4H-silicon carbide, Sc incorporated on the Si sublattice paired with vanadium incorporated on the Si sublattice, 4H polytype, charge +1, spin 1/2, on the quasi-cubic site of Si and the quasi-cubic site of Si, about C1 symmetry, nucleus: Sc with 5 C at 2.08 to 2.94 Å, part of the defect, 2.17 Å from the atom with the most spin by DD-PBE0 on HSE06 geometries => net spin on the atom (in its Voronoi cell) 0.099 electrons
monoclinic hafnium oxide (P2_1/c, no. 14), Ag incorporated on the Hf sublattice, charge -2, spin 1/2, about C1 symmetry, nucleus: Ag with 4 O at 2.06 to 2.23 Å, part of the defect and with the most spin by DD-PBE0 on HSE06 geometries => net spin on the atom (in its Voronoi cell) 0.526 electrons